Computed values

| Formula | Case | Theory | Remark | Quadrupole coupling C_Q of ¹⁷O [MHz] |
|---|---|---|---|---|
| non-crystalline InGaZnO$_4$ formed by cooling at 270 kelvin per picosecond | O atom (bonded to 1 In, 1 Ga and 2 Zn; 2.36 Å from the defect) at interstitial H (charge +1; as a hydroxyl; nearest metals Ga at 2.4 Å, Zn at 2.5 Å, Zn at 2.6 Å, In at 2.9 Å and Zn at 2.9 Å) | LAK on r²SCAN geometries | such values missed their lab check; a learned potential made the glass; includes a lasting rearrangement of the glass | 3.39 |